Computed values

r2SCAN run on VPt9In2 (#123) finished: formation energy = -0.49 eV/atom
r2SCAN run on MgPd3In2 (#164) finished: formation energy = -0.67 eV/atom
r2SCAN+rVV10 run on Y6Si2SbTe3 (#12) finished: formation energy = -1.41 eV/atom
r2SCAN+rVV10 run on C15H17FeI2N2O3 (#2) finished: formation energy = -0.17 eV/atom
r2SCAN+U run on Na2Mn3O7 (#2) finished: formation energy = -1.95 eV/atom
r2SCAN run on Ca4Pt3Ag (Pmm2) finished: formation energy = -0.81 eV/atom
r2SCAN+U run on CaFeP2O7 (#14) finished: formation energy = -2.65 eV/atom
r2SCAN+rVV10 run on Rb2TlBiBr6 (#14) finished: formation energy = -1.34 eV/atom
r2SCAN run on Fe5Al2Si (I4/mmm) finished: formation energy = -0.16 eV/atom
r2SCAN+rVV10 run on Ca4As2Se (#227) finished: formation energy = -1.53 eV/atom
r2SCAN run on La17Al4Ge9N33 (#216) finished: formation energy = -1.18 eV/atom
r2SCAN+U run on Cs3V4O8(TeO3)2Cl (#58) finished: formation energy = -2.13 eV/atom
r2SCAN run on TaNbV2Ni2 (#38) finished: formation energy = -0.19 eV/atom
r2SCAN run on Na2Ca3Ta2O9 (#155) finished: formation energy = -2.97 eV/atom
r2SCAN+rVV10 run on C4H6S3 (P21/c) finished: formation energy = -0.04 eV/atom
r2SCAN run on NaCa2HgF8 (#47) finished: formation energy = -3.01 eV/atom
r2SCAN run on Ba4Zn3Ga5 (P-6m2) finished: formation energy = -0.43 eV/atom
r2SCAN+U+rVV10 run on RbSrTiBr6 (#9) finished: formation energy = -1.87 eV/atom
r2SCAN run on La2In2Ga (C2/m) finished: formation energy = -0.66 eV/atom
r2SCAN+rVV10 run on BaBi3 (#221) finished: formation energy = -0.56 eV/atom
r2SCAN run on Ba6IrAu2 (#58) finished: formation energy = -0.49 eV/atom
r2SCAN run on Zr2GeSiS2 (#115) finished: formation energy = -1.33 eV/atom
r2SCAN run on In5GaSn (Imma) finished: formation energy = 0.08 eV/atom
r2SCAN run on Ti3Zn7 (#12) finished: formation energy = -0.20 eV/atom
r2SCAN run on Rh4AgGa5 (#123) finished: formation energy = -0.54 eV/atom
r2SCAN run on ZrRhPdCu (Pmmm) finished: formation energy = -0.66 eV/atom
r2SCAN run on potassium calcium trifluoride (#221) finished: formation energy = -3.69 eV/atom
r2SCAN+rVV10 run on α-V2O5 (Pmmn) finished: formation energy = -2.49 eV/atom; vs experiment: formation enthalpy -1556 kJ/mol (298 K)
r2SCAN+rVV10 run on Rb2(O2)2Cl (#136) finished: formation energy = -1.04 eV/atom
r2SCAN run on HgSnGeO5 (#15) finished: formation energy = -1.47 eV/atom
r2SCAN run on Mg14NiZn (#38) finished: formation energy = 0.02 eV/atom
r2SCAN run on MoNi5Cu2 (I4/mmm) finished: formation energy = 0.01 eV/atom